When mobile holes (h⁺) in Be2TeS in I-42d is calculated with HSE06 + spin-orbit coupling, the Seebeck coefficient (1e+18 cm⁻³ doping, 300 K) is 455 μV K⁻¹, the Seebeck coefficient (1e+19 cm⁻³ doping, 300 K) is 266 μV K⁻¹, the Seebeck coefficient (1e+20 cm⁻³ doping, 300 K) is 128 μV K⁻¹ and the Seebeck coefficient (1e+21 cm⁻³ doping, 300 K) is 59 μV K⁻¹.